DFT results

Compound & System & Functional & Remark & Result \\
\hline
α-cristobalite SiO$_2$(101) surface with 4.9 single silanol groups per nm² & band of the O-H stretch of weakly hydrogen-bonded OH bonded to Si (one mode per cell) at the reacting site before the step O-HfCl3* + NH3 → O-HfCl2(NH2)* + HCl (earlier: HfCl4 binds at O-H and loses Cl as HCl), lateral cell size 1.6 nm² & DFT (PBEsol) & such values missed their lab check in r2SCAN+rVV10 & wave number (harmonic) 3611 1/cm \\
hydroxylated α-Al$_2$O$_3$(0001) (15.3 bridging OH/nm²) & band of the twist of CH2 bonded to two C (mixed with the wag of CH2 bonded to two C; C-C stretch of CH2 bonded to two C; the higher in wavenumber of 2 such; 2 modes per cell) at the reacting site after the step Ru(chd)(CO)3 → Ru(chd)(CO)2* + CO (chd = 1,3-cyclohexadiene), lateral cell size 1.4 nm² & r2SCAN+rVV10 & such values missed their lab check in r2SCAN+rVV10; the product may have lower forms & harmonic vibrational frequency (intensity-weighted average) 1271 1/cm \\
Ge(100)-(2×1):H,OH (one of each per dimer, OH at the same end of every dimer in a row) & gain peak (mostly the antisymmetric C-H stretch of CH3 bonded to N; the higher in wavenumber of 2 such) in the infrared difference spectrum (after less before, reacting groups only, field normal to the surface, 20 cm-1 line width) of the step O-H* + Hf(NMe2)4 → O-Hf(NMe2)3* + HNMe2, lateral cell size 1.3 nm² & r2SCAN+rVV10 & the product may have lower forms & wave number (harmonic) 3015 1/cm \\
Ru(0001), with a quarter layer of O in hcp hollows (2×2) & band of the Ru-O stretch of O bonded to four Ru (one mode per cell) at the reacting site after the step RuCp2 → Ru(C5H5)* + C5H5*, 1.0 nm² cell & r2SCAN+rVV10 & such values missed their lab check in r2SCAN+rVV10; the product may have lower forms & wave number (harmonic) 471 1/cm; harmonic wavenumber with deuterium substituted for hydrogen 470 1/cm \\
wurtzite gallium nitride & complex formed by interstitial N and a P substitutional on N, charge -1, C1 symmetry, further mode above the host's phonon bands: the 2nd highest of 2, largest on an N with 4 Ga as neighbours & r2SCAN meta-GGA & - & wave number within the harmonic approximation 784 1/cm \\
bare (110)-oriented Mo & band of the bend of CH bonded to two C and two Mo (mixed with the bend of CH bonded to two C and Mo; C-C stretch of CH bonded to two C and Mo; the 4th highest in wavenumber of 7 such; 2 modes per cell) at the reacting site before the step C5H5* → C5H4* + H* (earlier: Cp is adsorbed alone), lateral cell size 1.1 nm² & r2SCAN+rVV10 & such values missed their lab check in r2SCAN+rVV10 & harmonic vibrational frequency (intensity-weighted average) 1032 1/cm \\
4H-silicon carbide & complex formed by a Sc substitutional on Si and C on the Si site, 4H polytype, charge -1, C1 symmetry, local vibrational mode: the 2nd highest of 5, mostly of atoms other than the defect's C, in a phonon gap & r2SCAN meta-GGA & its lab check passed, but had no case like this & wave number within the harmonic approximation 710 1/cm; harmonic vibrational frequency (96-site supercell, single k-point) 707 1/cm \\
H-passivated Si(100)-2×1 surface made up of H–Si–Si–H dimers & band of the umbrella of CH3 bonded to C (6 modes per cell) at the reacting site after the step Si-H* + Mo(NtBu)2(NMe2)2 → Si-Mo(NtBu)2(NMe2)* + HNMe2, lateral cell size 1.2 nm² & DFT (PBEsol) & the product may have lower forms & harmonic vibrational frequency (intensity-weighted average) 1310 1/cm \\
2H-molybdenum disulphide & complex formed by a Se substitutional on S and a N substitutional on S, 2H polytype, at the measured lattice, charge 0, C1 symmetry, local vibrational mode: the highest of 4 & DFT (PBEsol) & - & wave number within the harmonic approximation 585 1/cm \\
β-Si3N4(0001) with 6.0 NH2 and 6.0 NH per nm² & band of the symmetric N-H stretch of weakly hydrogen-bonded NH2 bonded to Hf and Si (one mode per cell) at the reacting site after the step N-H* + HfCl4 → N-HfCl3* + HCl, 1.5 nm² cell & r2SCAN+rVV10 & such values missed their lab check in r2SCAN+rVV10; the product may have lower forms & wave number (harmonic) 3458 1/cm; harmonic wavenumber with deuterium substituted for hydrogen 2501 1/cm \\
(10$\bar{1}$0) surface of AlN with one NH$_2$ group bonded to each outermost aluminum and one hydrogen atom to each outermost nitrogen & band of the N-H stretch of hydrogen-bonded NH2 bonded to Al (one mode per cell) at the reacting site before the step N-H* + N-Hf(NH2)3* → (N)2Hf(NH2)2* + NH3 (earlier: HfCl4 binds at N-H and loses Cl as HCl, then NH3 replaces the grafted group's Cl with NH2, releasing HCl (three times)), lateral cell size 0.9 nm² & r2SCAN+rVV10 & - & wave number (harmonic) 3390 1/cm; harmonic wavenumber with deuterium substituted for hydrogen 2461 1/cm \\
c-indium(III) oxide & complex formed by a Si substitutional on In and a Mg substitutional on In, charge 0, C1 symmetry, local vibrational mode: the highest of 6 found about its light atoms, mainly a stretch of O-Si & PBEsol at r2SCAN's lattice & its lab check passed, but had no case like this; the structure may be metastable in r2SCAN; further local modes may be missing & wave number within the harmonic approximation 753 1/cm \\